Simulation summary

BaSr2Be4Si4B4O21 [Pmn21]; DFT-r2SCAN; low-frequency dielectric constant: 10.1
HfO2 [I4/m]; PBE0; low-frequency dielectric constant: 10.1 [lab value: HfO2 (phase not stated): static permittivity = 24]
CsReO4 [P21/c]; PBE0; low-frequency dielectric constant: 5.2
La3Sc2Ga3O12 garnet; r²SCANh; low-frequency dielectric constant: 14.3
NaAgPa2N4 [P-3m1]; DFT-HSE06; low-frequency dielectric constant: 18.8
LiCaBr5 [Pnma]; DFT-r2SCAN; low-frequency dielectric constant: 20.0
Na8Cu4Ti3SnO16 [P-1]; r²SCAN+U, with HSE06's ε∞; low-frequency dielectric constant: 19.8
MgZn3Si3As6S [R3]; r²SCANh; low-frequency dielectric constant: 10.7
TiSn7O16 [Immm]; r²SCANh; low-frequency dielectric constant: 15.1
SiO2 [P-421m]; DFT-r2SCAN; low-frequency dielectric constant: 3.0 [lab value: SiO2 (amorphous, silica glass): static permittivity = 3.8 (298 K)]
Na5LiAl2F12 [R3]; DFT-r2SCAN; low-frequency dielectric constant: 8.5
Na6Cu3Ti2SnO12 [C2/m]; r²SCAN+U, with HSE06's ε∞; low-frequency dielectric constant: 17.4
TiNb2O7 [P1]; DFT-HSE06; low-frequency dielectric constant: 38.3
LiLuF4 [P4/nbm]; DFT-r2SCAN; low-frequency dielectric constant: 8.5
ZnTaNbO6 [P21212]; DFT-HSE06; low-frequency dielectric constant: 23.0
CaV2O6 [C2/m]; r²SCAN+U; low-frequency dielectric constant: 18.8 [lab value: static permittivity = 10.2 (ceramic, microwave frequency)]
LiThAgAs2 [P3m1]; HSEsol; low-frequency dielectric constant: 21.1
Cu2Ti3Nb2O12 [P-1]; DFT-HSE06; low-frequency dielectric constant: 16.3
NaAl3O6H2 [R-3m]; DFT-r2SCAN; low-frequency dielectric constant: 18.5
BaGa2O4 [P21]; DFT-r2SCAN; low-frequency dielectric constant: 10.6
Rb4Re2O9 [P1]; DFT-r2SCAN; low-frequency dielectric constant: 6.2
In2AlP3 [P3m1]; r²SCANh; low-frequency dielectric constant: 10.9
AlN [Pmn21]; DFT-r2SCAN; low-frequency dielectric constant: 8.1 [lab value: AlN (P63mc): static permittivity = 8.9 (at 1 GHz)]
Ag2CuO4 [P21/c]; r²SCAN+U, with HSE06's ε∞; low-frequency dielectric constant: 10.9
LiBiS2 [Pnma]; DFT-r2SCAN; low-frequency dielectric constant: 18.5
KNa2PO4 [P-421c]; DFT-r2SCAN; low-frequency dielectric constant: 7.0
Ga4SiSe4 [I-4]; HSEsol; low-frequency dielectric constant: 10.6
HgSiO3 [R-3]; r²SCAN0; low-frequency dielectric constant: 5.0
Ti7O13 [P-1]; r²SCAN+U, with HSE06's ε∞; low-frequency dielectric constant: 41.8
TiWO5 [P21/c]; r²SCAN+U; low-frequency dielectric constant: 34.1
Hg3BeS4 [I-42m]; DFT-r2SCAN; low-frequency dielectric constant: 19.3
BaLaScZrO6 [Pmc21]; DFT-r2SCAN; low-frequency dielectric constant: 35.9